Computed values

| Formula | Symmetry | Functional | Result |
|---|---|---|---|
| KInCl$_3$ | P$\bar{3}$ | r2SCAN+rVV10 | average Bader charge of K 0.87 e; average Bader charge of In 1.21 e; average Bader charge of Cl -0.70 e |
| Zr$_4$SnC$_2$S | P$\bar{6}$m2 | r2SCAN | volume 17 Å³/atom |